TiGe [P2$_{1}$3, #198] by DFT (PBEsol) → crystallographic density D$_{x}$ 6.291 g/cm^3, average distance from each atom to its closest neighbor 2.609 Å, unit cell dimension a 5.029 Å, average distance from the Ti site to its 13 nearest neighbors 2.878 Å [observed: TiGe (orthorhombic, Pmm2): density = 5.86 g/cm³]
RhPdCu$_{6}$ [P4/mmm, #123] by DFT (r2SCAN) (remark: doubtful) → electronic density of states near the Fermi level (within about 0.2 eV) 0.641 states/eV per atom
Zr$_{2}$RhHg [P4/mmm, #123] by MN12-SX → calculated band gap E$_{g}$ 0.0 eV
ordered MoSe$_{1.25}$Te$_{0.75}$ [P3m1, #156] by rVV10 → hole effective mass m$_{h}$* harmonically averaged over directions 1.208 m₀, G$_{VRH}$ 29.21 GPa, modulus of elasticity (Hill average) 72.34 GPa, single-crystal elastic constant C11 142.3 GPa, single-crystal elastic constant C12 36.32 GPa
Ga2Al2AsP3 [P3m1] by DFT (PBEsol) → lowest optical phonon frequency at Γ (imaginary shown as negative) 57.14 1/cm
YPt2Ag3 [Imm2] by r2SCAN+SOC → volume 18 A^3/atom
ZrNbAl$_{6}$ [Cmmm, #65] by DFT (PBEsol) → elastic Debye temperature θ$_{D}$ 617.3 K
Sc$_{2}$RhPt [P4/mmm, #123] by DFT (PBEsol) → single-crystal elastic constant C13 141.8 GPa, single-crystal elastic constant C33 168.8 GPa, single-crystal elastic constant C44 59.30 GPa, Poisson's ratio (Voigt–Reuss–Hill average) 0.381, speed of sound (longitudinal, polycrystalline) 4.615 km s⁻¹, transverse elastic wave velocity in the polycrystal 2.025 km s⁻¹
TaCoNi2 [Fmmm] by AM05 → electronic density of states near the Fermi level (within about 0.4 eV) 1.109 states/eV per atom
W$_{3}$VC$_{2}$N$_{2}$ [R-3m, #166] by PET-OMat-S (machine-learned potential) → bulk modulus B 310 GPa
VNi [P4/nmm, #129] by HSE03 → calculated band gap E$_{g}$ 0.0 eV
Cd$_{2}$InSbO$_{6}$ [R3, #146] by hybrid DFT (HSE06) → calculated band gap E$_{g}$ 2.4 eV